A two-dimensional crystal of GeSb2STe3 (+3% in-plane uniaxial strain perpendicular to the shortest lattice vector) was studied in GGA-PBE, where its electron band mass equals 0.14 mₑ.
Cd3MnSe4 (space group Pmm2) was studied in GGA-PBEsol, where its electron band mass equals 0.10 mₑ.